DFT results

formula	symmetry	theory	energy relative to the composition-weighted average of ZnSe and HgSe in their F-43m forms [meV atom⁻¹]
ordered Zn0.5Hg0.5Se	P-4m2	r²SCAN	17.80
ordered Zn0.75Hg0.25Se	P-43m	BEEF-vdW	17.25